One triplet O2 molecule in Al₃O₃N in the amorphous state (at rest in the deepest energy well of a single cell, centered 2.18 Å from the closest atom of the undisturbed matrix, with a closest contact of 2.16 Å between O and Al) was studied in r2SCAN+rVV10 (remark: a learned potential made the glass; the search can miss sites where the gas takes an electron or reacts; the gas is partly an ion, which semilocal DFT favours; another electronic state may be lower), where its overall charge on the molecule by Bader partitioning equals -0.32 e, its molecular spin moment ratio μ_mol/μ_free equals 0.86, its internuclear distance of the molecule's bond equals 1.250 Å, its maximum host-atom displacement equals 0.34 Å and its distortion energy of the glass matrix equals 0.39 eV. Within rev-vdW-DF2//r2SCAN+rVV10, SiH2(NHtBu)2 adsorbed on bare wurtzite ZnO(10-10) (adsorbed as the whole molecule, 0.54 per square nanometre) (remark: not checked against measurements; at best metastable, as a reacted form is lower in r2SCAN+rVV10) is found to have an adsorption energy (negative if bound) of -2.65 eV. Ba replacing Hf paired with a H interstitial in monoclinic hafnium oxide (P2₁/c, No. 14) (total magnetic moment 0 μB for q = +1 and 1 μB for q = 0) was studied in DD-r2SCAN (remark: one charge is never the lowest (negative U); the host also self-traps holes; from an extrapolated curve; such barriers missed their lab check, and real ones can be far lower), where its classical thermal barrier for hole capture from the 1D configuration-coordinate model, starting charge state 0 equals 0.10 eV and its E_b (Marcus), hole capture, q = 0 equals 0.19 eV. The reaction SiH(NMe2)3 → SiH(NMe2)2* + NMe2* (dissociative adsorption) on unfunctionalized a-InGaZnO₄ (A_cell = 1.16 nm²) was studied in r2SCAN+rVV10 (remark: one patch of a glass that a learned potential made), where its pre-reaction HOMO level of the slab relative to E_vac equals -7.24 eV, its pre-reaction slab LUMO (vs. vacuum) equals -5.32 eV and its Δμ_⊥ per cell (TS minus unreacted surface, positive toward vacuum) equals 0.78 e Å. volume diffusion of phosphorus in ruthenium was studied in GGA-PBEsol (remark: the same calculation in r2SCAN missed its lab check), where its migration barrier of the P_Ru–V_Ru complex equals 1.42 eV and its migration barrier of the P interstitial or interstitialcy equals 1.12 eV. SiF3N(CH3)2 adsorbed on Si-terminated ZrSi2(021) (axes c < a < b) was studied in detailed balance with unit sticking on optB88-vdW//rev-vdW-DF2 (remark: the same calculation in rev-vdW-DF2 missed its lab check on binding energies), where its log₁₀ of the desorption rate coefficient in s⁻¹ at 200 °C equals 10.8, its log₁₀ of the desorption rate coefficient in s⁻¹ at 300 °C equals 11.7 and its log₁₀ of the desorption rate coefficient in s⁻¹ at 400 °C equals 12.4. Within r²SCAN, niobium trialuminide (I4/mmm, No. 139) (D0₂₂, uniaxial tension along [100], other stresses relaxed) is found to have a lateral strain in the [010] direction at 1% elongation of -0.4 %, a lateral strain in the [010] direction at 2.5% elongation of -0.9 %, a lateral strain in the [010] direction at 5% elongation of -1.6 %, a lateral strain in the [010] direction at 7.5% elongation of -2.4 %, a lateral strain in the [010] direction at 10% elongation of -3.2 % and a lateral strain in the [010] direction at 12.5% elongation of -4.0 %. gaseous Pt(MeCp)HMe2⁺ (doublet, rearranged, cation of: hydridodimethyl(methylcyclopentadienyl)platinum) was studied in ωB97X-D3(BJ), where its zero-point energy equals 5.338 eV. Within rev-vdW-DF2//r2SCAN+rVV10, the etch step (*O)SiF3 + H2O(g) → *OH + SiF3(OH)(g) (H2O breaking the last Si-O back bond; once the site has reacted with 2 HF) on α-SiO₂ (cristobalite) (101) functionalized with 4.9 NH₂ groups per nm² (A_cell = 1.63 nm²) (remark: not checked against measurements; the surface is metastable, as it has a lower form) is found to have a ΔE_ads prior to reaction (< 0 when bound) of -0.54 eV, a reaction energy ΔE_r (free reactants → free products) of 0.45 eV, a reaction energy from separated reactants to separated products at the most favorable site found of 0.24 eV and a reaction energy before product desorption (relative to isolated reactants) of -0.32 eV. An O atom (bonded to 2 In and 2 Ga; 2.54 Å from the defect) at an O vacancy holding one H (charge +1; as H on metal; the missing O was bonded to 1 In and 2 Ga; nearest metals Ga at 1.9 Å, In at 2.2 Å, Ga at 2.4 Å, Ga at 2.9 Å and Ga at 3.5 Å) in amorphous In-Ga mixed oxide with a molar In-to-Ga ratio of 1:1 was studied in r²SCAN (remark: not checked against measurements; a learned potential made the glass; without the cell's charged background, about 0.2 eV higher per unit of positive charge; with the core hole its sign may differ), where its initial-state O 1s binding energy relative to the average for oxygen in the defect-free film equals 0.82 eV and its initial-state oxygen 1s core-electron binding energy minus that of the same atom without the defect equals 0.14 eV. Within r2SCAN on r2SCAN+rVV10 geometries, a free-standing (010) film of 6 cation layers cut from polar orthorhombic (Pca21) Hf0.5Zr0.5O2 (polar axis c, Hf and Zr in alternate planes, 2×1 cell, bare, doped with 2 Gd for Hf and 1 O vacancy per 53 Å² cell, dopants in the middle layers) (remark: not checked against measurements; the doped film is only metastable; includes a rearrangement of a face) is found to have an E_sol vs. Gd₂O₃ (bixbyite, consumed) and HfO₂ (monoclinic, released) of -0.162 eV per Gd and a vacuum-level step change abs(ΔE_vac(doped) − ΔE_vac(undoped)) of 0.10 eV. A Ga atom (bonded to 4 O; 3.84 Å from the defect) at two interstitial H from a split H2 (charge 0; as one H on metal and a hydroxyl; the metals nearest to either H are In at 1.9 Å, Zn at 2.4 Å, Zn at 2.4 Å, Zn at 2.5 Å and Zn at 2.5 Å) in amorphous 2:1:2 indium-gallium-zinc oxide was studied in LAK on r2SCAN geometries (remark: such values missed their lab check; a learned potential made the glass), where its NQCC C_Q for Ga-71 equals -15.9 MHz. interstitial H near the interface of Al2O3 on Al0.25Ga0.75N(0001) (0.9 Å into the Al0.25Ga0.75N from interface 2, the N face, (000-1), of Al0.25Ga0.75N against Al2O3, bonded to 1 N at charge +1, bonded to 2 Al at charge -1) was studied in HSE (remark: one site in one model; one charge is only metastable; the H stays a proton, with its electrons on the stack's own atoms; this method missed its lab check; includes rebonding), where its position of the vertical 0 → +1 level above the top of the valence band of Al₀.₂₅Ga₀.₇₅N equals 2.64 eV, its Franck-Condon relaxation energy in charge state +1 after the vertical transition from 0 equals 2.09 eV and its ΔQ (+1/0) equals 6.1 amu^½ Å. Within optB88-vdW//rev-vdW-DF2, the loss of one H atom from adsorbed SiHF₃ to the Co/Si-terminated CoSi₂(110) surface, leaving SiF₃* and H* (remark: the same calculation in rev-vdW-DF2 missed its lab check; it probably has a faster way to split) is found to have an activation energy from the adsorbed reactant of 0.59 eV and an energy of the activated complex relative to the reactant in the gas phase of 0.30 eV. Si replacing Ga paired with a F interstitial in hexagonal gallium nitride (defect charge 0, Cs point symmetry) was studied in HSE06 at r2SCAN's lattice (remark: further local modes may be missing), where its F-Si bond distance at the defect site equals 1.791 Å. An ordered monolayer of the amine C8H19N (R-NH2 → RNH2*, R = octyl) on uncovered (0001) surface of the hexagonal phase of La₂O₃ (grafting density 4.99 molecules/nm², 2 per simulation cell) was studied in optB88-vdW on rev-vdW-DF2 geometries (remark: not checked against measurements), where its ΔE_rxn per molecule (vs uncoated surface + gas, negative if favourable) equals -1.35 eV.